First-principles data

Cs2Se4ZnZr (space group Fddd, #70) was studied in r²SCAN, where its magnetic moment equals 0.0 μB/atom.

Within r²SCAN, Pd2ZnSi (space group P21) is found to have a density of 9.05 g/cm³, a cohesive energy of 4.13 eV/atom and a states at Fermi level of 0.235 per eV per atom.

Within the study of doping limits (r2SCAN, against HSE06's band edges), SnO2 (space group Pbcn) is found to have a p-type doping limit above the valence-band top of 1.01 eV and a n-type doping limit below the conduction-band bottom of -2.43 eV.

AlGaO5Ti (space group Pnma, #62) was studied in r²SCAN, where its magnetic moment equals 0.0 μB/atom.

Within r²SCAN, L10 NiPd is found to have a largest atomic moment of 0.96 μB, a magnetisation of 0.55 T, a size of the spin polarisation at Fermi level of 80 % and a lead of parallel spins over the best other order of 59 meV per magnetic atom.

Within r²SCAN, AlGeO5Y (space group Pbam, #55) is found to have a shear modulus of 107 GPa and a Young's modulus of 273 GPa.

As2InNaSr2Te (space group C2/m, #12) was studied in r2SCAN+rVV10, where its formation energy equals -1.2 eV/atom.

O2Sc3Se2(10-11) (space group R-3m, #166) was studied in r²SCAN (remark: on (10−11), N next to Sc, H to O), where its barrier to splitting gaseous NH3 in r2SCAN equals 0.09 eV, its barrier to splitting adsorbed NH3 in r2SCAN equals 1.11 eV and its transition-state energy for splitting NH3 in r2SCAN equals 0.09 eV.